Calculated properties

Calculations on the vacancy–nitrogen complex ($\mathrm{Vac_{Ga}}$–$\mathrm{N_{O}}$) in beta-Ga$_{2}$O$_{3}$ (on the Ga site with 4 O neighbours at a mean 1.84 Å and the O site with 3 Ga neighbours at a mean 1.87 Å, net spin 2 μB at charge 0 and 1 μB at charge -1) with r2SCAN meta-GGA (remark: one charge is never the lowest (negative U); the host also self-traps holes; such energies were too low in their lab check) yield a vertical emission energy for recombination of a valence band hole with the defect in charge state -1 of 0.65 eV. With r²SCAN+rVV10, we obtain for an orthorhombic (Pca2_1) HfO$_{2}$(001) ferroelectric capacitor with Ti-terminated TiN(111) electrodes at zero bias (8 cation planes thick, rock-salt TiN strained to fit the film, abrupt single-domain model, polarization counted from cubic fluorite, with 1/2 O removed and 1/2 N added for each outermost cation at its top interface, polarized away from the top interface, at the interface that the polarization points away from) (remark: not checked against measurements) a surface density of contacts between the film's Hf and the electrode's Ti of 22.9 per nm², a d$_{min}$(Hf_film–Ti_electrode) of 2.92 Å and an average Hf–Ti contact length (Hf in the film, Ti in the electrode) of 3.33 Å. Calculations on Cr on Hf's site in HfZrO4 (Pc) (polar orthorhombic phase, Hf and Zr in alternate (001) planes, charge 0, spin 1, about C1 symmetry, nucleus: Hf with 7 O at 2.03 to 2.40 Å, 3.48 Å from the atom with the most spin) with HSE06 hybrid DFT (remark: hardly checked against measurements for such a metal; the isotropic part lacks core polarization) yield a ¹⁷⁷Hf principal hyperfine coupling constant (smallest in magnitude) of 1.33 MHz, a ¹⁷⁷Hf A-tensor eigenvalue of intermediate magnitude of 1.50 MHz and a hafnium-177 hyperfine interaction tensor eigenvalue farthest from zero of 1.87 MHz. Calculations on dissociative electron attachment to gas-phase TiCl$_{4}$(py) yielding TiCl$_{4}$⁻ and pyridine (py: pyridine) with B2GP-PLYP-D3(BJ)//ωB97X-D3(BJ) (remark: not checked against measurements) yield a thermodynamic threshold energy at 0 K of -1.91 eV. With PBEsol ΔSCF on r²SCAN geometries, we obtain for the lithium–boron complex ($\mathrm{Li_{Al}}$–$\mathrm{B_{Al}}$) in AlN (charge -2, atom: N with 1 B at 1.54 Å, 2 Al at 1.86 to 1.87 Å and 1 Li at 2.12 Å, 1.5 Å from the defect) (remark: such values missed their lab check) a binding-energy shift of the N 1s photoemission peak from its position in the defect-free material of -1.59 eV. With rev-vdW-DF2, we obtain for Mo(C$_{6}$H$_{6}$)* decomposition to Mo* + C$_{6}$H$_{6}$* on Mo(321) in the presence of 16.2 preadsorbed O per nm² (1.11 nm² cell) (remark: this method missed its lab check on clean surfaces' barriers; the surface itself rearranges; the layer rearranges into a higher form than its reference, and a lower one may exist; a lower path may have been missed; only an estimate, as no saddle converged; the top lies below the separated reactants or products) a reverse barrier referenced to the products adsorbed separately of -0.12 eV. With HSE06 ΔSCF on r²SCAN geometries, we obtain for the fluorine–fluorine complex ($\mathrm{F_{O}}$–$\mathrm{F_{O}}$) in cubic Y$_{2}$O$_{3}$ (No. 206) (charge 0, atom: F with 4 Y at 2.32 to 2.46 Å, 1 F at 2.48 Å and 4 O at 2.58 to 2.71 Å, part of the defect) (remark: such values missed their lab check, which had only other elements) a F 1s XPS chemical shift vs. F on the O site (q = +1) of -1.64 eV. Calculations on an In atom (bonded to 6 O; 3.81 Å from the defect) at interstitial H (charge -1; as H on metal; nearest metals In at 1.8 Å, Ga at 2.3 Å, In at 2.9 Å, In at 2.9 Å and In at 3.7 Å) in a-In–Ga–Zn–O with cation ratio In:Ga:Zn = 10:1:1 with LAK on r²SCAN geometries (remark: such values missed their lab check, which had only other elements; a learned potential made the glass; usually not the lowest form at this charge) yield a ¹¹⁵In NMR quadrupolar coupling parameter C_Q of 107 MHz. With r²SCAN+rVV10, we obtain for a shorted Ru(0001)/t-HfO$_{2}$(100) (P42/nmc)/Ru(0001) capacitor (8 cation planes thick, clamped to the polar phase's lattice, pseudocubic indices, fourfold axis in the plane along the polar phase's long axis, hcp Ru strained to fit the film, abrupt single-domain model) (remark: the same calculation in HSE06 missed its lab check; the electrode is strained by up to 6.4%; the film's middle turned polar) an interfacial E$_{C}$ − E$_{F}$ (top and bottom average) of 2.31 eV and a hole Schottky barrier φ$_{p}$ (top and bottom interface average) of 2.65 eV. Calculations on decohesion at a (111) layer of selenium atoms substituting for rhodium in Rh (No. 225) (4.0 Se per nm² or 1 per 4 primitive cells of the plane, neutral cell, cut between atomic planes 2.19 Å apart) with r2SCAN meta-GGA (remark: not checked against measurements; r2SCAN probably overstates the clean faces' magnetism) yield an ideal work of separation to form two relaxed surfaces of 3.18 J/m^2. Calculations on an O atom (bonded to 3 Ga; 2.93 Å from the defect) at an O vacancy (charge +2; the missing O was bonded to 3 Ga; nearest metals Ga at 2.4 Å, Ga at 2.8 Å, Ga at 2.9 Å, Ga at 3.2 Å and Ga at 3.3 Å) in a-In–Ga–Zn–O with cation ratio In:Ga:Zn = 1:4:1 with r2SCAN meta-GGA (remark: such values missed their lab check; a learned potential made the glass; includes a lasting rearrangement of the glass) yield an oxygen-17 quadrupolar coupling C_Q of 4.74 MHz and a quadrupole asymmetry parameter η of 0.39. With r2SCAN meta-GGA, we obtain for Ga substituting for Al near the interface of Al$_{2}$O$_{3}$ on Al$_{0.25}$Ga$_{0.75}$N(0001) (2.8 Å into the amorphous Al2O3 from interface 1, the Ga face, (0001), of Al0.25Ga0.75N against Al2O3, at a site bonded to 6 O) (remark: one site in one model; shallow levels aren't counted) a charge state stable throughout the band gap of Al$_{0.25}$Ga$_{0.75}$N of 0.00 e. With DFT (PBEsol), we obtain for Co (P63/mmc) (in hydrostatic tension) (remark: past the first instability in PBEsol) a min. Co-Co distance at max. stress (neighbors defined at zero strain) of 2.79 Å and a length of the longest original Co–Co bond at the stress maximum of 2.80 Å. Calculations on the reaction N-H* + Cu(dmap)2 → N-Cu(dmap)* + Hdmap (first ligand exchange; dmap = 1-dimethylamino-2-propoxo) on β-Si$_{3}$N$_{4}$(0001) surface with 6.0 NH$_{2}$/nm² and 6.0 NH/nm² (1.50 nm² cell) with r²SCAN+rVV10 yield a transition-state interatomic distance of the H–O bond made in the reaction of 1.15 Å, a transition-state interatomic distance of the Cu–N bond made in the reaction of 2.01 Å, a TS bond length of the N–H bond that is cleaved of 1.39 Å, a TS bond length of the Cu–O bond that is cleaved of 2.04 Å, a TS bond length of the Cu–N bond that is cleaved of 2.57 Å and a lower-bound estimate of the transition structure's imaginary frequency of 735 1/cm. Calculations on an O atom (bonded to 1 Ga and 2 Zn; 3.63 Å from the defect) at an O vacancy holding one H (charge +1; as H on metal; the missing O was bonded to 1 Ga and 3 Zn; nearest metals Ga at 1.7 Å, Zn at 2.0 Å, Zn at 2.3 Å, Zn at 2.4 Å and Zn at 3.4 Å) in amorphous ternary oxide containing gallium and zinc in a mole ratio of 1 to 5 with r2SCAN meta-GGA (remark: not checked against measurements; a learned potential made the glass; without the cell's charged background, about 0.2 eV higher per unit of positive charge; with the core hole its sign may differ) yield an initial-state O 1s core-level binding energy shift relative to the O average in the defect-free film of -0.08 eV and a ΔE$_{B}$(O 1s, initial state) with respect to the same site in the defect-free cell of 0.10 eV. With r²SCAN on r²SCAN+rVV10 geometries, we obtain for 2H-phase MoS$_{2}$ (P63/mmc) with 2.08% I-for-S substitution (dopant concentration 7.7×10²⁰ cm⁻³) (bulk layered crystal, periodic array of neutral dopants, at the undoped r2SCAN+rVV10 lattice, no spin-orbit coupling) (remark: not checked against measurements; its carriers are neither clearly free nor bound) a calculated change in the gap between the host-like VBM and CBM on doping of -0.076 eV. Calculations on gaseous AsF2Cl (name: chlorodifluoroarsine) with G0W0@ωB97X-D3(BJ)//ωB97X-D3(BJ) yield an IE of occupied level 7, numbered from the top with degenerate levels merged of 16.7 eV, an IE of occupied level 8, numbered from the top with degenerate levels merged of 16.9 eV and an IE of occupied level 9, numbered from the top with degenerate levels merged of 17.5 eV. Calculations on substitutional N on an O site near the amorphous Al$_{2}$O$_{3}$/amorphous InGa$_{3}$Zn$_{2}$O$_{8}$ interface (0.2 Å into the amorphous InGa3Zn2O8 from interface 1) with TASK (remark: one site in one model; a metastable level in HSE06; includes a wider rearrangement of the stack; the same calculation in HSE06 missed its lab check) yield a +2/+1 CTL referenced to the VBM of amorphous InGa$_{3}$Zn$_{2}$O$_{8}$ of 1.41 eV. With r²SCAN-D4//ωB97X-D3(BJ), we obtain for the gas-phase ligand exchange Ir(acac)(cod) + AlI3 → Ir(cod)I + Al(acac)I2 (acac: acetylacetonate, cod: 1,5-cyclooctadiene) (remark: not checked against measurements) a H(products) − H(reactants) at 298 K of -93.8 kJ/mol. Calculations on the aqueous cleavage of the Si-Si bond of SiH(OH)-Si on an edge of a ten-atom silicon cage capped with H, as on a (100) face (a cluster model of silicon), by HF with H$_{3}$O⁺ (3 further explicit waters, etchant at 1 mol/L, its parts already together, an alternative to the lowest path found, associative path) with LC-ωPBE-D3(BJ)/SMD//B3LYP-D4 (remark: this method missed its lab check) yield a Gibbs free energy of activation ΔG‡ at 25 °C for the greatest climb from the reactants or any previously reached minimum of 125.0 kJ/mol. With HSE06 hybrid DFT, we obtain for titanium incorporated on the boron sublattice ($\mathrm{Ti_{B}}$) in c-BN (charge -1, spin 1, about Td symmetry, nucleus: B with 4 N at 1.56 to 1.57 Å, 3.61 Å from the atom with the most spin, mean of 6 alike) (remark: in a test radical the isotropic part was over 25% off the all-electron value) a ¹¹B Fermi contact term A$_{iso}$ of 0.12 MHz and an axial part b of the boron-11 hyperfine tensor (where A∥ = a + 2b) of 0.56 MHz. Calculations on the yttrium–nitrogen complex ($\mathrm{Y_{Ti}}$–$\mathrm{N_{O}}$) in anatase TiO$_{2}$ (in its lowest form at each charge) with HSE06 hybrid DFT (remark: the pair may not be bound; not checked against measurements) yield a formation energy relative to the unstrained crystal at -1.5% hydrostatic volume strain, charge -2, Fermi energy at the valence band edge of 358 meV, a change in defect formation energy at -2% biaxial strain in the (001) plane for charge state -2, with the Fermi level at the VBM of 568 meV and a formation enthalpy change of the defect in charge state -2 with uniaxial loading along [100] to -1% strain, preferred orientation, Fermi energy at the valence-band edge of 103 meV. With HSE06 on r²SCAN geometries, we obtain for a Zn atom (bonded to 4 O; to 5 O without the defect; 3.46 Å from the defect) at an O vacancy (charge 0; the missing O was bonded to 3 Ga; nearest metals Ga at 1.5 Å, Ga at 1.7 Å, Ga at 2.9 Å, Ga at 3.0 Å and Zn at 3.5 Å) in amorphous ternary oxide containing gallium and zinc in a mole ratio of 5 to 1 (remark: such values missed their lab check; a learned potential made the glass) a ⁶⁷Zn C_Q of 40.1 MHz. With DFT (PBEsol), we obtain for AuAl$_{2}$ (No. 225) (fluorite-type structure, in shear on (001) along [110], other stresses relaxed) (remark: the same calculation in r2SCAN missed its lab check; in r2SCAN an instability sets in before the peak) an ideal shear strength (first maximum of the true stress) of 10.3 GPa.